formula; case; theory; remark; charge state at the electrode's Fermi level [e]; number of Bader electrons that the electrode gains from the defect; Bader charge of the O atom [e]; length of the O atom's shortest bond, to Hf [Å]
interstitial O in a stack of monoclinic HfO2(010) between TiN(001) electrodes; 9.4 Å from the electrode's outer plane at interface 1, in the monoclinic HfO2, 9.4×10¹³ per cm²; r2SCAN; "one site in one model; the defect moves or rebonds away from this site"; -2; -0.89; -1.39; 2.15